Within ωB97M-V//ωB97X-D3(BJ), the gas-phase ion-pair formation e⁻ + WFCl → WF⁺ + Cl⁻ + e⁻ (remark: not checked against measurements; a ground state's spin is unsure) is found to have a 0 K thermochemical threshold energy of 9.45 eV.
The etch step *NiCl + *Cl → NiCl2(g) (the Ni is an adatom, and takes Cl from the terrace) on NiAl(110) with 1.1 chlorine atoms per square nanometre on the terrace (0.92 nm² cell) was studied in RPBE//r2SCAN+rVV10 (remark: not checked against measurements; the saddle may be that of another motion), where its barrier height equals -0.04 eV.
Within ωB97M-V//ωB97X-D3(BJ), the gas-phase reaction HCl + Si(NH2)4 → NH3 + SiCl(NH2)3 (second reactant: a molecular model of an amino group; surface modeled: silicon nitride) (remark: not checked against measurements) is found to have a TS enthalpy at 298 K relative to separated reactants (singlet pathway, step 1 of 2) of -38.7 kJ/mol.
A Ga atom (with a share of the trapped electrons; neighbours O at 1.81, 1.91 and 1.96 Å; nearest metal Ga at 2.48 Å; 1.55 Å from the defect) at an O vacancy (charge 0; the missing O was bonded to 4 Ga; nearest metals Ga at 1.5 Å, Ga at 1.8 Å, Ga at 2.3 Å, Ga at 2.3 Å and Ga at 3.4 Å) in Ga$_{2}$O$_{3}$ in the amorphous phase was studied in LAK on r2SCAN geometries (remark: such values missed their lab check; a learned potential made the glass), where its NQCC C_Q for Ga-71 equals -34.0 MHz and its asymmetry η$_{Q}$ of the quadrupole coupling tensor equals 0.28.
CH$_{3}$NCH$_{2}$(a) → CH$_{3}$NCH(a) + H(a) on HfN(100)-Hf/N was studied in rev-vdW-DF2 (remark: not checked against measurements; the program warned about an electronic state), where its ΔE$_{rxn}$ (species adsorbed separately) equals 0.15 eV.
Within a mean-field microkinetic model on optB88-vdW//rev-vdW-DF2 (worse than guessing on published processes), thermal ALD of WSi$_{2}$ on Si-terminated tetragonal WSi$_{2}$(112) using WF$_{6}$ and then SiH$_{2}$I$_{2}$ (doses: 10 Pa for 2 s then 100 Pa for 10 s, with 5 s purges) (remark: this model missed its lab check; some by-products' volatility is assumed; saturation is unsure, as dense layers rebuild the surface; no growth of WSi2; that may be false, as this functional puts deposition too far uphill) is found to have a net per-cycle Si growth at 100 °C of 0.00 atoms/nm², a net per-cycle W growth at 100 °C of 0.00 atoms/nm², a net per-cycle Si growth at 300 °C of 0.00 atoms/nm² and a net per-cycle W growth at 300 °C of 0.098 atoms/nm².
Within scalar-relativistic Hartree-Fock, the gallium–thallium neutral-atom pair in isolation (lowest electronic state found, spin-unrestricted) (remark: unlike r2SCAN's) is found to have a twice the total spin projection (2S_z) at 0.4 Å of 0.00.
Within HSE06-D3(BJ)//r2SCAN+rVV10, the etch step *Ti + *OH + HF(g) + NH3(g) → *Ti-F + H2O(g) + NH3(g) (HF turning OH into H2O, with NH3 as the proton's relay) on hydroxylated anatase TiO$_{2}$(001) with 4.7 μ1-OH per nm² (1.28 nm² cell) (remark: not checked against measurements; the product is barely a minimum) is found to have an energy of the adsorbed product state with respect to the separated reactants of -1.42 eV and an energy to desorb both gaseous products of 1.05 eV.
Within detailed balance with unit sticking on r2SCAN+rVV10//rev-vdW-DF2, CH$_{2}$NH adsorbed on the Cu(111) surface (remark: the same calculation in rev-vdW-DF2 missed its lab check on binding energies) is found to have a log10 of the desorption rate constant in s⁻¹ at 200 °C of 6.9, a log10 of the desorption rate constant in s⁻¹ at 300 °C of 8.4 and a log10 of the desorption rate constant in s⁻¹ at 400 °C of 9.5.
wurtzite Al$_{0.67}$Sc$_{0.33}$N with 2.08% Mg and 2.08% Ti on the cation sublattice (stress-free, one quasi-random Al30Sc16TiMgN48 cell, single domain) was studied in DFT (LDA) (remark: not checked against measurements), where its elastic stiffness constant C$_{11}$ equals 305 GPa, its elastic stiffness constant C$_{12}$ equals 160 GPa, its elastic stiffness constant C$_{13}$ equals 141 GPa, its elastic stiffness constant C$_{33}$ equals 174 GPa and its elastic stiffness constant C$_{44}$ equals 102 GPa.
Within r2SCAN+rVV10, bis(ethylcyclopentadienyl)ruthenium adsorbed on a full inhibitor layer of trimethoxy(propyl)silane (bound by Si(nPr)(OMe)3 → SiC5H13O2* + CH2O* + ½ H2; 2.0 per nm²), less one molecule per cell, on clean molybdenum (110) surface (1.54 nm² cell) (remark: not checked against measurements) is found to have a molecular ΔE$_{ads}$ (negative for binding) of -1.77 eV.
Within DFT-r2SCAN, a Zn atom (neighbours O at 1.88, 1.95, 1.96 and 2.27 Å; nearest metal Ga at 2.94 Å; 4.4 Å from the defect) at an O vacancy (charge +1; the missing O was bonded to 3 Ga; nearest metals Ga at 1.7 Å, Ga at 1.9 Å, Ga at 2.2 Å, Ga at 3.4 Å and Ga at 3.5 Å) in a-In–Ga–Zn–O with cation ratio In:Ga:Zn = 1:3:2 (remark: not checked against measurements; a learned potential made the glass; the isotropic part lacks core polarization; this form is never the stable one in HSE06) is found to have an isotropic part of the ⁶⁷Zn hyperfine interaction of 6.5 MHz, a ⁶⁷Zn hyperfine principal value (smallest in magnitude) of 5.6 MHz, an intermediate-magnitude principal value of the ⁶⁷Zn hyperfine tensor of 6.3 MHz and a largest-magnitude principal value of the ⁶⁷Zn hyperfine tensor of 7.4 MHz.